With DFT (PBEsol), we obtain for LaLiIn<sub>5</sub> (P4/mmm) a DOS within ~0.2 eV of E<sub>F</sub> of 0.419 states/eV per atom, a Hill shear modulus of 28.51 GPa, a Young's modulus (Voigt–Reuss–Hill average) of 71.67 GPa, an elastic stiffness constant C<sub>11</sub> of 87.59 GPa, an elastic stiffness constant C<sub>12</sub> of 22.29 GPa and an elastic stiffness constant C<sub>13</sub> of 31.58 GPa.

With DFT (PBEsol), we obtain for D019 MoIr<sub>3</sub> (remark: doubtful) a DOS within ~0.2 eV of E<sub>F</sub> of 0.653 states/eV per atom.

Calculations on CuGePSe (R3m) (+1.5% biaxial strain in the (10-10) plane, other dimensions held) with r2SCAN meta-GGA yield a DOS within ~0.2 eV of E<sub>F</sub> of 0.142 states/eV per atom, a strain energy per atom of 4.784 meV/atom and an average in-plane stress (tensile positive) of 2.639 GPa.

With HSE06 hybrid DFT, we obtain for MoTaS<sub>4</sub> (P-6m2) a DOS within ~0.2 eV of E<sub>F</sub> of 0.306 states/eV per atom.

Calculations on Ni<sub>2</sub>PtAl<sub>3</sub> (P3m1) (biaxial ε<sub>∥</sub> = -1%, (10-10) plane) with DFT-LDA yield a DOS within ~0.2 eV of E<sub>F</sub> of 0.494 states/eV per atom.

With MS1, we obtain for Nb<sub>4</sub>SiC<sub>5</sub> (R3m) (lattice fixed to that of Ge<sub>4</sub>SiC<sub>5</sub>) a DOS within ~0.2 eV of E<sub>F</sub> of 0.560 states/eV per atom.

With HSE12s, we obtain for Ti<sub>6</sub>C (P-31m) a DOS within ~0.2 eV of E<sub>F</sub> of 0.335 states/eV per atom.

With r2SCAN meta-GGA, we obtain for Zr<sub>2</sub>TiMg<sub>3</sub> (P4/mmm) a DOS within ~0.2 eV of E<sub>F</sub> of 0.641 states/eV per atom.

Calculations on Y<sub>5</sub>NiTe<sub>4</sub> (I4/m) with HSE06 hybrid DFT yield a DOS within ~0.2 eV of E<sub>F</sub> of 0.678 states/eV per atom.

With DFT (PBEsol), we obtain for PtAgCuAl5 (P3m1) a DOS within ~0.2 eV of E<sub>F</sub> of 0.263 states/eV per atom.

Calculations on UPt2Sn (P63/mmc) (+1.6% biaxial strain in the (0001) plane) with r2SCAN meta-GGA (remark: doubtful: the cell isn't fully relaxed) yield a DOS within ~0.2 eV of E<sub>F</sub> of 1.153 states/eV per atom, a spin polarization P close to the Fermi level of 34.59 %, a highest spin moment of any atom of 1.933 μB, a strain energy per atom of 5.310 meV/atom and an average in-plane stress (tensile positive) of 2.449 GPa.

Calculations on LuFeZn4 (F-43m) with HISS (remark: doubtful: the run may have ended in a false, metastable or unconverged electronic or spin state) yield a DOS within ~0.2 eV of E<sub>F</sub> of 0.317 states/eV per atom, a spin polarization P close to the Fermi level of -37.07 % and a highest spin moment of any atom of 2.905 μB.

Calculations on TaCoNiPt (F-43m) with MS2 yield a DOS within ~0.2 eV of E<sub>F</sub> of 0.594 states/eV per atom and an average electron speed at the Fermi level of 3.071 10⁵ m/s.

With MS-PBEl, we obtain for BaSrTiRuO6 (F-43m) (+4.5% uniaxial strain along [111]) a DOS within ~0.2 eV of E<sub>F</sub> of 0.227 states/eV per atom, a spin polarization P close to the Fermi level of -99.85 % and a highest spin moment of any atom of 1.387 μB.

Calculations on UAgSi (P63/mmc) with PBEsol+SOC yield a DOS within ~0.2 eV of E<sub>F</sub> of 1.585 states/eV per atom, a highest spin moment of any atom of 1.846 μB and a max. abs. orbital moment on a single atom of 0.690 μB.

With HSE06 hybrid DFT, we obtain for Ba<sub>2</sub>SnSb<sub>2</sub> (Immm) (lattice fixed to that of Ba<sub>2</sub>SnBi<sub>2</sub>) a DOS within ~0.2 eV of E<sub>F</sub> of 0.310 states/eV per atom.

With rev-vdW-DF2, we obtain for PtCuAl (Imma) a DOS within ~0.2 eV of E<sub>F</sub> of 0.382 states/eV per atom.

Calculations on Y<sub>2</sub>Mn<sub>3</sub>CoPb<sub>4</sub> (P-4m2) with TM (remark: not the ground state; doubtful) yield a DOS within ~0.2 eV of E<sub>F</sub> of 0.833 states/eV per atom, a spin polarization P close to the Fermi level of -13.52 % and a highest spin moment of any atom of 3.729 μB.

Calculations on HfPdNiGa (F-43m) with rMS-RPBEl yield a DOS within ~0.2 eV of E<sub>F</sub> of 0.628 states/eV per atom and an average electron speed at the Fermi level of 4.104 10⁵ m/s.

Calculations on ScZrBi (I4/mmm) with AM05 yield a DOS within ~0.2 eV of E<sub>F</sub> of 1.079 states/eV per atom.

With DFT (PBEsol), we obtain for Mo<sub>5</sub>CoPd<sub>3</sub>Pt (Pmm2) (lattice fixed to that of Cu<sub>5</sub>CoPd<sub>3</sub>Pt) a DOS within ~0.2 eV of E<sub>F</sub> of 0.922 states/eV per atom, a spin polarization P close to the Fermi level of 1.27 % and a highest spin moment of any atom of 0.145 μB.

With LDA (VWN), we obtain for Sc3CoPt2 (P4/mmm) (at 12 GPa) a DOS within ~0.2 eV of E<sub>F</sub> of 0.649 states/eV per atom and a spin polarization P close to the Fermi level of -2.60 %.

Calculations on Ti<sub>5</sub>Ni<sub>3</sub> (P4/mmm) with TPSS yield a DOS within ~0.2 eV of E<sub>F</sub> of 1.074 states/eV per atom.

With BLYP, we obtain for BaCdPt (P4/nmm) (remark: doubtful) a DOS within ~0.2 eV of E<sub>F</sub> of 0.303 states/eV per atom.